{"formula": "CeNi₄Cd", "sg": "F4̄3m", "case": "+1.5% uniaxial strain parallel to [001]", "xc": "DFT-PBE", "calculated density [g/cm^3]": 9.053, "mean NN distance [angstrom]": 2.624, "shortest Cd–X distance (X in the first shell) [angstrom]": 2.926, "largest Cd–ligand distance in the first coordination shell [angstrom]": 3.074, "avg. transverse strain εT [%]": -0.534}
{"formula": "LiBaCl₃", "sg": "Pm3̄m", "xc": "DFT-PBEsol", "calculated density [g/cm^3]": 3.787, "mean NN distance [angstrom]": 2.593, "lattice parameter along the a axis [angstrom]": 4.790, "Cl-site bond length averaged over the 2 nearest neighbours [angstrom]": 2.395}
{"formula": "ordered Nb₀.₅Ta₀.₅Si", "sg": "Pmm2", "xc": "DFT-PBEsol", "calculated density [g/cm^3]": 8.768, "mean NN distance [angstrom]": 2.646, "lattice parameter along the a axis [angstrom]": 3.235, "lattice parameter b [angstrom]": 3.984, "c [angstrom]": 4.849, "Nb-site bond length averaged over the 12 nearest neighbours [angstrom]": 2.838}
{"formula": "Ti₂Ta₂NbIr₅", "sg": "P4/mmm", "xc": "DFT-PBEsol", "calculated density [g/cm^3]": 16.52, "mean NN distance [angstrom]": 2.723, "lattice parameter along the a axis [angstrom]": 2.866, "c [angstrom]": 18.50, "average distance from the Ir site to its first coordination shell [angstrom]": 2.870}
{"formula": "ordered InAl₀.₅Ga₀.₅S₃", "sg": "R3", "xc": "DFT-PBEsol", "calculated density [g/cm^3]": 4.376, "mean NN distance [angstrom]": 2.444, "lattice parameter along the a axis [angstrom]": 6.340, "c [angstrom]": 16.97, "average distance from the S site to its first coordination shell [angstrom]": 2.480}
{"formula": "ordered HgTe₀.₂₅Se₀.₇₅", "sg": "P4̄3m", "case": "under biaxial strain of +3% in the (001) plane", "xc": "DFT-PBEsol", "calculated density [g/cm^3]": 7.875, "mean NN distance [angstrom]": 2.702, "shortest Se–X distance (X in the first shell) [angstrom]": 2.687, "largest Se–ligand distance in the first coordination shell [angstrom]": 2.693, "strain along the (001) plane normal [%]": -4.570}
{"formula": "ZnN₂H₄S", "sg": "P2₁", "xc": "DFT-PBEsol", "calculated density [g/cm^3]": 2.690, "mean NN distance [angstrom]": 1.326, "lattice parameter along the a axis [angstrom]": 3.743, "lattice parameter b [angstrom]": 6.125, "c [angstrom]": 7.074, "lattice parameter β (conventional cell) [degrees]": 99.64}
{"formula": "CaTaB₄C₄", "sg": "P4/m", "xc": "DFT-PBEsol", "calculated density [g/cm^3]": 5.792, "mean NN distance [angstrom]": 1.716, "lattice parameter along the a axis [angstrom]": 5.288, "c [angstrom]": 3.203, "Ta-site bond length averaged over the 16 nearest neighbours [angstrom]": 2.555}